Calculated properties

1. AbbA–BccB–CbbC–BccB-stacked 4L GaS, sites lettered from the bottom, anions in capitals: rev-vdW-DF2 with spin-orbit coupling (remark: not checked against measurements) mean electrostatic potential at layer 2's atoms minus layer 1's (from the bottom) -9.7 mV, mean electrostatic potential at layer 3's atoms minus layer 2's (from the bottom) -0.3 mV, mean electrostatic potential at layer 4's atoms minus layer 3's (from the bottom) -7.7 mV
2. (101)-oriented α-cristobalite SiO2 with a single-silanol surface concentration of 4.9 × 10¹⁴ cm⁻², O atom (in C4H12NO3Si; bonded to 2 O) of the adsorbed product of the step O-SiH2(NEt2)* + O3 → O-SiH(NEt2)(OOOH)* (earlier: SiH2(NEt2)2 binds at O-H and loses NEt2 as HNEt2), coverage 0.61 per nm²: PBEsol ΔSCF on r2SCAN+rVV10 geometries (remark: not checked against measurements; the product may have lower forms; less sure, as electrons probably drifted into a level that the hole pulls down) core-level O 1s binding-energy shift (relative to O bonded to 2 O in gaseous O3) -6.26 eV
3. reaction Ni(iPr-dad)2* → Ni(CH3CH(CH3)NCHCHNC(CH3)CH3)(iPr-dad)* + H* on Al/Ni-terminated NiAl(110) precovered with 1.8 CH3CH(CH2)CH3 per nm², 1.64 nm² cell, iPr-dad: 1,4-diisopropyl-1,4-diazabutadiene: harmonic transition-state theory on rev-vdW-DF2 (remark: this method missed its lab check on clean surfaces' barriers; any barrier to entering the layer is left out; may be too fast, as any rise to the separated fragments isn't counted) log10 of the reaction probability per collision from the gas (300 °C, if the layer doesn't block it) -3.0
4. La/V-codoped HfO2 in the antipolar Pbca phase, 9.38 cation% La and 9.38 cation% V, stress-free, one quasi-random Hf26La3V3O64 cell: r2SCAN+rVV10 (remark: not checked against measurements; the polar phase is strongly distorted) energy relative to the polar Pca21 phase 24.2 meV per formula unit